1. O$_{2}$_i molecule in a-In-Ga-Zn-O at an In:Ga:Zn atomic ratio of 1:3:6, mean of void-adjacent sites: HSE06 + transition-state theory with r2SCAN prefactors (remark: a learned potential made the glass; not checked against measurements; only 4 of 8 sites gave a value; it may sooner change its charge at most sites; a lower hop is often missed; one hop doesn't show how mobile it is) log₁₀(k/s⁻¹) of the lowest-barrier O$_{2}$ migration hop at 100 °C, q = 0 -14.9, log₁₀(k/s⁻¹) of the lowest-barrier O$_{2}$ migration hop at 250 °C, q = 0 -7.4, log₁₀(k/s⁻¹) of the lowest-barrier O$_{2}$ migration hop at 400 °C, q = 0 -3.2
2. low-cristobalite SiO$_{2}$(101) (single-silanol coverage: 4.9 nm⁻²), band of the O-H stretch of OH bonded to Si (2 modes per cell) at the reacting site after the step O-MoOCl3* + H → O-MoOCl2* + HCl (earlier: MoOCl4 binds at O-H and loses Cl as HCl), 1.6 nm² supercell: DFT-PBEsol (remark: such values missed their lab check in r2SCAN+rVV10; the product may have lower forms) mean harmonic wavenumber weighted by IR intensity 3607 cm^-1
3. MoCl$_{5}$ on an a-HfO$_{2}$ slab with a surface density of 6.7 F per nm², not dissociated, surface concentration 0.84E14 cm-2: rev-vdW-DF2//r2SCAN+rVV10 (remark: not checked against measurements; partly dissociated, with a bond stretched by over 18%; one small patch, and a learned potential made the glass; the surface is metastable, as it has a lower form; a bond of the surface opens) adsorption energy (negative if bound) -1.31 eV
4. loss of one O atom from adsorbed HCOOH to the Mo(321) surface, leaving CHOH* and O*, at a N(CH$_{3}$)$_{2}$ precoverage of 3.6 per nm², 1.11 nm² surface supercell: rev-vdW-DF2 TS O···C distance (bond cleavage) 1.81 Å, imaginary frequency of the transition state (magnitude, rigid slab) 228 cm^-1, net Bader charge on the adsorbate in the activated complex -1.08 e, ΔZPE‡ (forward) -0.04 eV
5. aqueous-phase scission of the germanium–silicon bond in Ge(SiH$_{3}$)$_{2}$(OH)-SiH$_{3}$ (a molecular model for SiGe) by the NH$_{2}$O⁻ ion, plus 3 explicit H2O, etchant conc. 1 M, proceeding associatively: ωB97M-V/SMD//B3LYP-D4 (remark: this method missed its lab check) relative Gibbs energy of the pre-reactive complex (25 °C, separated reactants as zero) 2.0 kJ mol⁻¹, Gibbs free energy of the first transition state (Ge-O bond formation and H transfer) relative to the separated reactants at 25 °C 15.4 kJ mol⁻¹, free energy of intermediate 1 (adduct) at 25 °C with respect to the separated reactants 8.3 kJ mol⁻¹, relative Gibbs energy ΔG of INT2 (bond cleaved, incoming group bound to the central atom, 25 °C, separated reactants as zero) 71.2 kJ mol⁻¹, TS3 free energy referenced to the free reactants (H transfer, 25 °C) 85.0 kJ mol⁻¹, ΔG$_{PC}$ relative to isolated reactants (T = 25 °C) -4.2 kJ mol⁻¹
6. MoOCl$_{3}$(g) + (CH$_{3}$)$_{3}$CNH$_{2}$(g) → MoO((CH$_{3}$)$_{3}$CNH)Cl$_{2}$(g) + HCl(g): transition-state theory with Eckart tunneling on PBE0-D3(BJ)//ωB97X-D3(BJ) (remark: the same calculation in ωB97M-V missed its lab check on rates; the pair may be trapped as a complex) log₁₀ of the rate coefficient in cm³ molecule⁻¹ s⁻¹ at 100 °C in the high-pressure limit -18.1, log₁₀ of the rate coefficient in cm³ molecule⁻¹ s⁻¹ at 200 °C in the high-pressure limit -17.6, log₁₀ of the rate coefficient in cm³ molecule⁻¹ s⁻¹ at 300 °C in the high-pressure limit -17.3, log₁₀ of the rate coefficient in cm³ molecule⁻¹ s⁻¹ at 400 °C in the high-pressure limit -17.0
7. adsorbed CH$_{3}$CH$_{2}$CH$_{2}$ on Al-terminated NiAl(100): rev-vdW-DF2 shortest adsorbate-to-substrate C–Al bond distance 2.01 Å, C–C bond length in the adsorbate 1.53 Å
8. 2H-MoS2 (P63/mmc), N on S's site, net spin 1 μB at charge 0 and 0 μB at charge -1: HISS (remark: such values missed their lab check) emission bandwidth at 0 K for electron capture by a center of charge 0 0.09 eV, photoluminescence linewidth at 0 K for recombination of a valence-band hole with the defect in charge state -1 0.07 eV
9. Al-terminated Al$_{3}$Ti(110) with one Ti atom 1.3 Å below the surface replaced by Ir: rev-vdW-DF2 perpendicular height of iridium measured from the outermost atoms of the clean surface -1.48 Å, Ir off-centering distance 0.23 Å, nearest-neighbor Ir–Al distance 2.52 Å, net Bader charge of Ir -3.04 e, maximum relaxation distance of any host atom 0.08 Å
10. cubic yttrium oxide (Ia$\bar{3}$), Hf–O complex ($\mathrm{Hf_{Y}}$–$\mathrm{O_{i}}$), charge 0, spin 1/2, on the Y site with 6 O at a mean 2.28 Å, about C1 symmetry, nucleus: Y with 7 O at 2.24 to 2.49 Å, 2.29 Å from the atom with the most spin: hybrid DFT (HSE06) (remark: this charge is never the stable one; the isotropic part lacks core polarization) ⁸⁹Y hyperfine A-tensor eigenvalue of smallest magnitude 6.49 MHz, intermediate-magnitude principal value of the ⁸⁹Y hyperfine tensor 8.19 MHz, largest-magnitude principal value of the ⁸⁹Y hyperfine tensor 8.78 MHz
11. structurally distorted (100)-oriented cubic TaN with a bare surface, F atom (bonded to W, and to Ta of the surface; F-W 2.02 Å, F-surface Ta 2.33 Å) of intact adsorbed WF6, surface concentration Γ = 0.65 nm⁻²: RPBE ΔSCF on r2SCAN+rVV10 geometries (remark: its lab check passed, but had no case like this; the thin slab distorts; the surface is metastable, as it has a lower form; a lower magnetic state wasn't used; the slab is probably too thin, so it may be 0.4 eV off; a bond of the surface opens) F 1s BE (vs. E$_{F}$, one-point calibration to experiment) 684.32 eV
12. one HF molecule on free-standing graphene with a 16-atom hole (four rings, fused as in pyrene) whose 10 rim atoms are replaced by O, bound by physisorption: r2SCAN+rVV10 maximum atomic displacement Δr$_{max}$ within the membrane 0.02 Å, total spin moment M$_{s}$ 0.00 Bohr magnetons
13. AlN(0001), with OH on three in four of the top Al atoms and H2O on the rest, surface O atom (bonded to Al, and to Si of the adsorbate; 0.1 Å above the adsorbate-free surface's top heavy atom) beside intact adsorbed SiCl4, coverage 1.00 per nm²: PBEsol ΔSCF on r2SCAN+rVV10 geometries (remark: its lab check passed, but had no case like this; the slab has an unscreened polarization field; the surface is metastable, as it has a lower form; partly dissociated, with a bond stretched by over 18%; the slab's own field lowers the top's lines by roughly 0.55 eV against the substrate's; a bond of the surface opens) O 1s core ionization energy (relative to the vacuum level of the surface with no adsorbate, calibrated using one experimental peak) 535.94 eV
14. hydroxylated β-Ga$_{2}$O$_{3}$ substrate, (010) face, OH site density 5.8 nm^-2 (terminal) and 5.8 nm^-2 (bridging), reaction O-H* + ZnCl2 → O-ZnCl* + HCl (first ligand exchange), surface cell area 1.37 nm²: ωB97M-V//r2SCAN+rVV10 (remark: r2SCAN+rVV10 missed its lab check on barriers; a higher saddle may lie on the way; a lower path may exist; the saddle covers only a later part of the step) ΔE‡ (from the adsorbed state) 1.32 eV
15. reaction SiH3CH3* → CH3* + SiH3* on Ni/Si-terminated NiSi(111) precovered with 1.9 (EtCp) per nm², 1.54 nm² surface supercell: rev-vdW-DF2 (remark: this method missed its lab check on clean surfaces' barriers; the clean surface was searched harder than the layer; only an estimate, as no saddle converged; it binds differently on the clean surface; the clean surface's cell may differ in width) transition-state energy relative to that on the clean surface, both referenced to the gas phase -0.36 eV
16. SiCl$_{3}$CH$_{3}$(a) → CH$_{3}$(a) + SiCl$_{3}$(a) on the cobalt (0001) surface: RPBE//rev-vdW-DF2 (remark: the path may rise further; only an estimate, as no saddle converged; further bonds break past the saddle) transition-state energy relative to the gas-phase reactant 2.17 eV
17. MgO (magnesium oxide) (Fm$\bar{3}$m), Cr at the Mg position, charge +1, spin 3/2, about Oh symmetry, nucleus: Mg with 6 O at 2.08 to 2.12 Å, 2.99 Å from the atom with the most spin, mean of 12 alike: DD-PBE0 on HSE06 geometries ²⁵Mg nuclear quadrupole coupling constant -0.95 MHz, N↑ − N↓ in the atom's Voronoi cell 0.001 electrons
18. the reaction cyclo[CH(O)CHCHCHCHCH]* → cyclo[CCHCHCH(O)CHCH]* + H* on Ir(100): harmonic transition-state theory on r2SCAN+rVV10//rev-vdW-DF2 (remark: the same calculation in rev-vdW-DF2 missed its lab check on barriers) log10 of the forward rate constant in s⁻¹ at 200 °C 7.9, log10 of the forward rate constant in s⁻¹ at 300 °C 8.7, log10 of the forward rate constant in s⁻¹ at 400 °C 9.2, log10(k$_{rev}$/s⁻¹) at 300 °C, per site at unit coverages 6.7
19. ordered Mg$_{0.5}$Zn$_{0.5}$Se (P$\bar{4}$m2), Sb at the Zn position, ordered phase of the alloy: DD-RSH-CAM photoluminescence linewidth at 300 K for recombination of a valence-band hole with the defect in charge state 0 0.49 eV
20. luzonite Ga$_{0.75}$Al$_{0.25}$As, Ge at the Ga position, atomically ordered alloy, growth limit most favourable to defect formation, germanium and gallium chemical potentials of -0.05 and -0.83 eV, respectively, measured from the elements: r2SCAN with HSE06 band edges (remark: not checked against measurements) formation energy in the +1 charge state with the Fermi level at the valence band maximum -0.43 eV, formation energy in the -1 charge state with the Fermi level at the valence band maximum 2.92 eV, formation energy for E$_{F}$ in the middle of the band gap 0.40 eV
21. GaN(0001) surface with 75% of the surface Ga sites terminated by OH and 25% by H$_{2}$O, band of the Ga-O stretch of OH bonded to Ga (mixed with the torsion of OH bonded to Ga; 10 modes per cell), 1.0 nm² supercell: rev-vdW-DF2 (remark: not checked against measurements; the slab has an unscreened polarization field) infrared intensity per cell for polarization perpendicular to the surface 130 km/mol
22. ZrO$_{2}$ (polar orthorhombic, Pca2_1) with La on 6.25% of cation sites and O-site vacancies of which 1.56% of O sites are compensating and 3.12% uncompensated, zero stress, one Zr$_{30}$La$_{2}$O$_{61}$ SQS supercell, coherent switching, oxygen moving across the cation planes, Pbcm pathway: DFT-PBEsol (remark: not checked against measurements; an electronic state is unsure) reaction energy of polarization switching, E$_{final}$ − E$_{initial}$, without dopant rearrangement 4.9 meV per formula unit
23. glassy Ta$_{3}$N$_{5}$, reaction Ta-N + H2S → Ta-SH + H-N of one molecule with one Ta-N bond, minimum from a search over such bonds: PBE0-D3(BJ) on r2SCAN+rVV10 geometries (remark: the same calculation in r2SCAN+rVV10 missed its lab check on reaction energies; a learned potential made the glass; the search is unsure in glasses with a metal; the attacked bond doesn't fully break) ΔE$_{r}$ with respect to the isolated gas molecule and the empty glass host (exothermic if < 0) -0.75 eV
24. InAlP$_{2}$ (P-4m2) with 1.56% of the P sites occupied by Ge (3.4×10²⁰ cm⁻³), ordered alloy, periodic array of neutral dopants, at the undoped r2SCAN lattice, site symmetry mm2: DFT (r2SCAN) (remark: not checked against measurements) average distance from Ge to its nearest neighbors 2.536 Å, shortest Ge nearest-neighbor distance 2.437 Å, maximum nearest-neighbour distance of Ge 2.635 Å, Ge off-centering distance 0.13 Å, mag. moment/dopant 0.99 Bohr magnetons, mean NN distance d$_{NN}$ of the replaced atom (undoped host) 2.463 Å